Computed values

Task: estimate the rVV10 result for rhombohedral C in #166.
Answer: energy relative to the diamond structure -145.2 meV/atom

Task: estimate the PBEsol+D3(BJ) result for BC8 Sn (remark: doubtful: it includes the strain energy of another functional's geometry).
Answer: energy relative to the diamond structure 32.05 meV/atom

Task: estimate the rSCAN result for R8 Si in #148 (remark: doubtful: it includes the strain energy of another functional's geometry).
Answer: energy relative to the diamond structure 194.9 meV/atom